Calculated properties

C22H42 [No. 2] was studied in HSE06, where its calculated bandgap energy equals 5.75 eV.
Within r2SCAN, Ag4Zn3Al [P4/mmm] is found to have a colour parameter L* of 86, a CIELAB a* of 0.00, a b* coordinate in CIELAB colour space of 0.00 and a metric chroma C*_ab of 0.00.
Within r2SCAN, Ti2Co2Pd intermetallic [No. 127] is found to have an occupation n_3d per Ti atom of 2.9, a centre of gravity of the occupied Ti 3d states with respect to the Fermi energy of -2.10 eV, an occupation n_3d per Co atom of 7.9, a centre of gravity of the occupied Co 3d states with respect to the Fermi energy of -2.15 eV, an occupation n_4d per Pd atom of 9.2 and a centre of gravity of the occupied Pd 4d states with respect to the Fermi energy of -3.38 eV.
Within r2SCAN, the 119Sn Mössbauer parameters of Pt2InSn intermetallic [No. 187] is found to have a Sn Mössbauer isomer shift with respect to CaSnO3 or SnO2 of 1.82 mm/s, a Sn quadrupole splitting of -0.48 mm/s, a principal EFG component V_zz at the Sn site of 5.83 ×10²¹ V/m² and an asymmetry parameter η of the Sn EFG tensor of 0.00.